Calculated properties

- β-Ge₃N₄ (P6₃/m, hexagonal), +1% biaxial strain in the (0001) plane: PET-OMat-S (machine-learned potential) ΔE vs. the undeformed cell 3.051 meV/atom, average in-plane normal stress (+ tensile, − compressive) 3.785 GPa
- Ag₅InBiO₆ (P312, trigonal): LDA mean atomic volume 14.3 Å3/atom
- VSe (Cmcm, orthorhombic), +2.25% shear strain between [010] and [001]: optB86b-vdW+U highest spin magnetic moment among all atomic sites 2.608 Bohr magnetons
- SnFeGe (Ima2, orthorhombic), no spin: LDA ΔE relative to the FM-initialized calculation 168.6 meV per Fe atom
- Cd2SSe (P3m1): PET-OMAD-S+D3(BJ) (machine-learned potential) formation energy per atom -0.57 eV per atom
- Fe₃Rh₄In (Pmmm, orthorhombic): PBE density of states at the Fermi level 1.000 states/eV per atom, spin polarization around the Fermi energy -79.25 %, highest spin magnetic moment among all atomic sites 3.195 Bohr magnetons
- Ti₈C₅ (R3̄m, rhombohedral), -3.6% biaxial strain in the (0001) plane, other dimensions held: PBE mean density of states in a window of roughly ±0.4 eV centred on EF 0.494 states/eV per atom, ΔE vs. the undeformed cell 53.91 meV/atom, average in-plane normal stress (+ tensile, − compressive) -19.38 GPa
- ordered Mg₀.₂₅Zn₀.₇₅O (Cm, monoclinic), -4.5% biaxial strain in the (100) plane: r2SCAN hole eff. mass (directional harmonic avg.) 0.845 m_0